With transition-state theory on optB88-vdW//r2SCAN+rVV10 (no better than guessing on published processes), we obtain for the initial uptake of HfCl4 after the inhibitor 3-hexyne (100 Pa; a full layer wherever it stays) on bare Cu(111) compared with AlN(0001) terminated on its top Al atoms by NH₂ (three sites in four) and NH₃ (one site in four) (precursor pressure of 10 Pa) (remark: r2SCAN+rVV10 missed its lab check on sticking probabilities; first steps on ideal surfaces, not a film's selectivity; the limits are for a further step that takes 1 s or no time; this approach missed its lab check on selectivity; uptake on Cu(111) is rough) a lower bound on the orders of magnitude by which uptake is faster on Cu(111) than on AlN at 150 °C of -8.0, a lower bound on the orders of magnitude by which uptake is faster on Cu(111) than on AlN at 250 °C of -9.3, a lower bound on the orders of magnitude by which uptake is faster on Cu(111) than on AlN at 350 °C of -9.6, an upper end of the range of log10(rate on Cu(111) / rate on AlN) for uptake at 150 °C of 0.0, an upper end of the range of log10(rate on Cu(111) / rate on AlN) for uptake at 250 °C of 0.3 and an upper end of the range of log10(rate on Cu(111) / rate on AlN) for uptake at 350 °C of 0.9.